Computed values

- monoclinic BeAl3SiAs5 in P2, #3, Ga-on-Si substitution (Ga_Si): a hydrogen-like model (on r2SCAN's band mass) (remark: a hydrogen-like estimate) gallium acceptor ionization energy 0.07 eV, deepest defect energy level (above the VBM or below the CBM, whichever is closer) 0.07 eV
- orthorhombic InGa2AlO6 in Pna2_1, #33: r²SCAN calculated density 5.89 g/cm3, energy above the convex hull of competing phases 40 meV per atom, cohesive energy (E_coh) 5.17 eV per atom
- sodalite-type zinc oxide: the study of doping limits (r2SCAN, against HSE06's band edges) p-type doping limit above the VBM 0.00 eV, n-type Fermi-level pinning position below the conduction band edge -1.66 eV
- monoclinic NH4C2HO4N6 in P2_1/c, #14: r2SCAN+rVV10 calculated band gap 2.5 eV
- cubic CoTeSe in P2_13, #198, (100) surface plane, slab: large: r²SCAN r2SCAN-calculated chlorine adsorption energy ΔE_Cl -0.50 eV, energy of adsorption of OH (r²SCAN meta-GGA) 0.42 eV, r2SCAN adsorption energy of Cl relative to that of OH -0.92 eV
- VNi2Bi in P4/nmm, (001) surface, slab: large: RPBE RPBE ΔE_ads(*H) -0.02 eV, *OH adsorption energy ΔE from RPBE 1.02 eV, difference in adsorption energy (H minus OH) calculated with the RPBE functional -1.04 eV
- tetragonal BeAl2Ge2O8 in I4_1/acd, #142, (211) surface plane: r²SCAN surface energy γ 1.7 J m⁻²
- rhombohedral Sr2InRuO6 in R-3, #148: r²SCAN calculated density 6.20 g/cm3, energy above the convex hull of competing phases -14 meV per atom, cohesive energy (E_coh) 5.15 eV per atom